Calculated properties

| Compound | System | Method | Remark | Result |
|---|---|---|---|---|
| amorphous SiO2 with 4.1 Si-CH3 per nm² | reaction Mo(CO)6 → Mo(CO)5* + CO, 1.45 nm² cell | rev-vdW-DF2//r2SCAN+rVV10 | r2SCAN+rVV10 missed its lab check on barriers; may include the release of crowding strain; one patch of a glass that a learned potential made; the slab may have a lower form | activation barrier from the adsorbed state 1.36 eV; E_TS relative to the separated reactants 0.90 eV |
| otherwise H-covered Si(110) | reaction SiHCl3(g) → SiCl3* + H* (dissociative adsorption) at two top atoms that surface each other across a trough (bare Si and bare Si), 1.25 nm² cell | rev-vdW-DF2//r2SCAN+rVV10 | r2SCAN+rVV10 missed its lab check on barriers | activation energy from the adsorbed state 0.11 eV; E_TS relative to separated reactants -0.19 eV; activation energy of the reverse reaction 2.14 eV; overall activation energy, largest rise from any state to a later one 0.11 eV |